{"formula": "Li2MnAlS4", "sg": "#10", "xc": "DFT (r2SCAN)", "formation energy from the elements [eV atom⁻¹]": -1.27}